* MgZn₄Se₄Te in Imm2, no. 44: HSE calculated band gap 2.07 eV
* Ga₃AlPAs₃ in Pmm2, no. 25: evGW@r²SCAN calculated band gap 2.04 eV
* TiIr2Zn in P4/mmm: HSE calculated band gap 0.00 eV
* BiSbTe₃ in P2/m, no. 10: HSE06+D3(BJ) calculated band gap 0.38 eV
* Zr₂Co₂Ag in Immm, no. 71, (001) biaxial strain, ε = -0.75%: HSE (remark: doubtful: it relaxed to a cell whose proportions differ from the given one's by over 8%) calculated band gap 0.00 eV
* ScAuOSe in Cmme, no. 67: r²SCAN calculated band gap 0.30 eV
* ScZr2MgN in P4/mmm, +2.4% biaxial strain in the (001) plane, other dimensions held: MGGAC calculated band gap 0.00 eV
* Sb₂N₂TeSe in P-1, no. 2: HSE06+D3(BJ) (remark: doubtful: the cell isn't fully relaxed) calculated band gap 1.22 eV